NpS2 [P4/nmm] was studied in PBEsol, where its volume per atom equals 18.4 Å³/atom.
Within PBEsol, Sn₂CaRb₂Se₄ [C2/m, No. 12] is found to have a volume per atom of 31.0 Å³/atom.
Within MACE-MPA-0 (machine-learned potential), CuSr₂P₂O₈ [C2/m, No. 12] is found to have a volume per atom of 14.8 Å³/atom.
Co3Zn2Pb [P-3m1] was studied in optPBE-vdW, where its volume per atom equals 13.7 Å³/atom.
Within SevenNet-0 (machine-learned potential), TaMg₃O₄ [Cmmm, No. 65] is found to have a volume per atom of 10.2 Å³/atom.
Within r²SCAN+D3(BJ), Nb₂PtS₆ [C2/m, No. 12] is found to have a volume per atom of 19.5 Å³/atom.
Within LDA, BiY₂O₂ [I4/mmm, No. 139] (uniaxial [100] strain of +2.4%) is found to have a volume per atom of 19.1 Å³/atom.
Within rev-vdW-DF2, CS₂ [Cmce, No. 64] (under 2 GPa pressure) is found to have a volume per atom of 21.2 Å³/atom.